1. ZnAg₂CaF₈ (#12): r2SCAN+SOC calculated band gap 0.00 eV
2. Rh4NiSi2 (R-3m), Ge substituting for Si, 1 in 8: r²SCAN density of electronic states g(E) within roughly 0.4 eV on either side of the Fermi level 0.736 states/eV per atom
3. Al₆Cu₂CoRh (112̄0) surface (#156), 6.1 Å thick film: r²SCAN surface energy σ 1.64 J m-2
4. Y4As3Sb (Cmmm): r2SCAN+SOC density of electronic states g(E) within roughly 0.4 eV on either side of the Fermi level 0.101 states/eV per atom